Simulation summary

According to PBEsol, CoRu2 (space group Fm-3m, #225) (on the lattice of CoCu2) has a net moment of 0.47 μB/atom. At the PBE+U level, Fe3La4MnO12 (space group P-1, #2) shows a net moment of 0.05 μB/atom. At the r2SCAN level, CrP (space group Fm-3m) shows a net moment of 1.47 μB/atom. At the PBE level, CoSi (space group Pnma, #62) shows a net moment of 0.14 μB/atom.